Computed values

| Formula | Symmetry | Case | Functional | Remark | Result |
|---|---|---|---|---|---|
| 4H-SiC | P63mc | Mg on Si's site next to interstitial C, 4H polytype, charge +1, spin 1/2, on the quasi-cubic site of Si, about Cs symmetry, nucleus: Si with 4 C at 1.87 to 1.95 Å, 3.04 Å from the atom with the most spin, mean of 2 alike | DD-PBE0 on HSE06 geometries | - | integrated spin magnetization in the atom's Voronoi volume 0.016 electrons |
| GaN | - | nearest-neighbor Mn_Ga–Sn_Ga pair, charge +1, spin 2, about C1 symmetry, nucleus: Mn with 4 N at 1.94 to 2.06 Å, part of the defect and with the most spin | PBEsol on HSE06 geometries | - | integrated spin magnetization in the atom's Voronoi volume 3.545 electrons |
| wurtzite AlN | P63mc | K on Al's site, charge +1, spin 3/2, about C3v symmetry, nucleus: Al with 4 N at 1.86 to 1.89 Å, 1.89 Å from the atom with the most spin, mean of 6 alike | DD-PBE0 on HSE06 geometries | a state with opposed spins is lower; the ground state is unsure | integrated spin magnetization in the atom's Voronoi volume -0.003 electrons |
| cubic Y2O3 | Ia-3 | nearest-neighbor Si_Y–V_Y pair, charge -1, spin 1/2, on the Y site with 6 O at a mean 2.28 Å and the Y site with 6 O at a mean 2.28 Å, about C1 symmetry, nucleus: Y with 6 O at 2.20 to 2.55 Å, 2.21 Å from the atom with the most spin | PBEsol on HSE06 geometries | this charge is never the stable one | integrated spin magnetization in the atom's Voronoi volume -0.008 electrons |
| rutile SnO2 | - | nearest-neighbor Al_Sn–Ta_Sn pair, charge +1, spin 1/2, about Cs symmetry, nucleus: Sn with 6 O at 2.05 to 2.10 Å, 4.64 Å from the atom with the most spin, mean of 2 alike | r²SCAN on HSE06 geometries | - | integrated spin magnetization in the atom's Voronoi volume -0.001 electrons |
| alpha-quartz SiO2 | - | nearest-neighbor N_O–Li_i pair, charge +1, spin 1/2, about C1 symmetry, nucleus: Si with 3 O at 1.59 to 1.64 Å, 1 N at 1.72 Å and 1 Li at 2.58 Å, 1.72 Å from the atom with the most spin | PBEsol on HSE06 geometries | - | integrated spin magnetization in the atom's Voronoi volume 0.005 electrons |
| Ge | - | Co_Ge defect, at the measured lattice, charge 0, spin 1/2, about C3v symmetry, nucleus: Ge with 1 Co at 2.35 Å and 3 Ge at 2.45 Å, 2.35 Å from the atom with the most spin | PBEsol on HSE06 geometries | another electronic state than HSE06's; may be spin-contaminated | integrated spin magnetization in the atom's Voronoi volume 0.061 electrons |
| baddeleyite-type HfO2 | - | nearest-neighbor N_O–Ti_Hf pair, charge +2, spin 1/2, on the O site with 3 Hf at a mean 2.08 Å, about C1 symmetry, nucleus: Hf with 6 O at 2.04 to 2.23 Å and 1 N at 2.34 Å, 2.34 Å from the atom with the most spin | PBEsol on HSE06 geometries | - | integrated spin magnetization in the atom's Voronoi volume -0.002 electrons |
| ordered Hf0.5Zr0.5O2 | Pc | nearest-neighbor Ga_Hf–W_Hf pair, polar orthorhombic phase, Hf and Zr in alternate (001) planes, charge -2, spin 3/2, about C1 symmetry, nucleus: Zr with 7 O at 2.04 to 2.25 Å, 3.43 Å from the atom with the most spin | r²SCAN on HSE06 geometries | - | integrated spin magnetization in the atom's Voronoi volume 0.011 electrons |
| zinc-blende SiGe | F-43m | interstitial Mn, an ordered alloy, charge 0, spin 3/2, about C3v symmetry, nucleus: Ge with 4 Si at 2.40 to 2.48 Å and 1 Mn at 2.77 Å, 2.77 Å from the atom with the most spin, mean of 3 alike | DFT-HSE06 | the ground state is unsure | integrated spin magnetization in the atom's Voronoi volume -0.016 electrons; s-orbital spin population in the atom's PAW sphere 0.002 electrons; Nd↑ − Nd↓ in the atom's PAW sphere -0.001 electrons |
| beta-Si3N4 | - | Bi_Si defect, charge 0, spin 1/2, about Cs symmetry, nucleus: Si with 4 N at 1.69 to 1.76 Å, 1.69 Å from the atom with the most spin, mean of 2 alike | DFT-HSE06 | this charge is never the stable one | integrated spin magnetization in the atom's Voronoi volume 0.003 electrons; s-orbital spin population in the atom's PAW sphere -0.001 electrons; Nd↑ − Nd↓ in the atom's PAW sphere 0.002 electrons |
| baddeleyite (ZrO2) | - | nearest-neighbor La_Zr–H_i pair, charge -1, spin 1/2, about C1 symmetry, nucleus: Zr with 7 O at 2.09 to 2.27 Å, 3.32 Å from the atom with the most spin | DD-PBE0 on HSE06 geometries | this charge is never the stable one | integrated spin magnetization in the atom's Voronoi volume 0.133 electrons |
| InGaZnO4 | P2/m | nearest-neighbor Al_Zn–Li_Zn pair, Ga and Zn ordered in rows, charge +1, spin 1/2, about C1 symmetry, nucleus: Ga with 5 O at 1.87 to 2.12 Å, 1.92 Å from the atom with the most spin | DFT-HSE06 | - | integrated spin magnetization in the atom's Voronoi volume -0.011 electrons; s-orbital spin population in the atom's PAW sphere -0.005 electrons; atomic p spin population ρp (PAW sphere) -0.010 electrons |
| hexagonal La2O3 | - | nearest-neighbor Hf_La–V_O pair, charge -3, spin 1, on the O site with 4 La at a mean 2.39 Å, about Cs symmetry, nucleus: La with 6 O at 2.38 to 3.01 Å, with the most spin | DD-PBE0 on HSE06 geometries | the ground state is unsure | integrated spin magnetization in the atom's Voronoi volume 0.384 electrons |
| GaP | - | nearest-neighbor Si_Ga–V_Ga pair, charge 0, spin 1, about Cs symmetry, nucleus: Ga with 4 P at 2.35 to 2.38 Å, 2.35 Å from the atom with the most spin, mean of 2 alike | r²SCAN on HSE06 geometries | - | integrated spin magnetization in the atom's Voronoi volume 0.008 electrons |
| Si | - | nearest-neighbor Au_Si–Ga_Si pair, charge 0, spin 1, about C3v symmetry, nucleus: Ga with 3 Si at 2.39 Å and 1 Au at 2.66 Å, part of the defect, 2.66 Å from the atom with the most spin | DFT-HSE06 | the ground state is unsure | integrated spin magnetization in the atom's Voronoi volume 0.020 electrons; s-orbital spin population in the atom's PAW sphere -0.003 electrons; atomic p spin population ρp (PAW sphere) 0.013 electrons; Nd↑ − Nd↓ in the atom's PAW sphere 0.012 electrons |
| wurtzite ZnO | P63mc | Ag on Zn's site next to Li on Zn's site, charge -1, spin 1/2, about Cs symmetry, nucleus: Ag with 4 O at 2.02 to 2.31 Å, part of the defect and with the most spin | DD-PBE0 on HSE06 geometries | - | integrated spin magnetization in the atom's Voronoi volume 0.430 electrons |
| rutile TiO2 | P4_2/mnm | nearest-neighbor Al_Ti–F_O pair, charge -1, spin 1/2, about C1 symmetry, nucleus: Ti with 6 O at 1.92 to 2.00 Å, 3.57 Å from the atom with the most spin, mean of 2 alike | r²SCAN on HSE06 geometries | - | integrated spin magnetization in the atom's Voronoi volume 0.027 electrons |
| Si2N2O | Cmc21 | vanadium (V, which isn't a vacancy) on Si's site, charge 0, spin 1/2, about C1 symmetry, nucleus: Si with 1 O at 1.62 Å and 3 N at 1.72 Å, 3.03 Å from the atom with the most spin, mean of 2 alike | DFT-HSE06 | - | integrated spin magnetization in the atom's Voronoi volume 0.007 electrons; s-orbital spin population in the atom's PAW sphere 0.003 electrons; atomic p spin population ρp (PAW sphere) 0.004 electrons; Nd↑ − Nd↓ in the atom's PAW sphere 0.001 electrons |
| GaAs | - | nearest-neighbor As_Ga–Ga_As pair, charge +1, spin 1/2, about Cs symmetry, nucleus: Ga with 4 As at 2.45 to 2.47 Å, 6.17 Å from the atom with the most spin, mean of 2 alike | r²SCAN on HSE06 geometries | probably depends on the cell's size; sensitive to the k-mesh | integrated spin magnetization in the atom's Voronoi volume 0.018 electrons |
| alpha-Al2O3 | - | nearest-neighbor F_O–Hf_Al pair, charge +1, spin 1/2, about C1 symmetry, nucleus: Al with 5 O at 1.77 to 2.03 Å, 2.8 Å from the atom with the most spin | DFT-HSE06 | - | integrated spin magnetization in the atom's Voronoi volume 0.124 electrons; s-orbital spin population in the atom's PAW sphere 0.016 electrons; atomic p spin population ρp (PAW sphere) 0.030 electrons; Nd↑ − Nd↓ in the atom's PAW sphere 0.015 electrons |
| BN | F-43m | nearest-neighbor C_N–S_N pair, charge +1, spin 1/2, about Cs symmetry, nucleus: C with 4 B at 1.57 to 1.70 Å, part of the defect and with the most spin | r²SCAN on HSE06 geometries | - | integrated spin magnetization in the atom's Voronoi volume 0.319 electrons |